Computed values

Within GGA-PBEsol, trigonal MnNiSe₂ (No. 164) is found to have a mean atomic volume of 16 Å3/atom.
Within vdW-DF-C09, AuSnBi (F-43m) is found to have a mean atomic volume of 27 Å3/atom.
Within GGA-PBEsol, orthorhombic V₃Ag₄ (No. 69) (remark: doubtful: the cells may differ in a second way, such as a distortion that only some of them made, so their differences needn't come from the stated change) is found to have a mean atomic volume of 15 Å3/atom.
Within PET-OMat-S (machine-learned potential), monoclinic Zr₈Sn₃SiGe₄ (No. 8) is found to have a mean atomic volume of 20 Å3/atom.